bare RuAl(110), surface Ru atom (bonded to 6 Al and 4 Ru, and to O of the adsorbate; level with the adsorbate-free surface's top heavy atom) beside intact adsorbed Si(OEt)4, coverage 1.00 per nm²
functional: RPBE ΔSCF on r2SCAN+rVV10 geometries
remark: its lab check passed, but had no case like this; at best metastable, as a reacted form is lower
Ru 3d5/2 BE shift from the substrate signal: 0.04 eV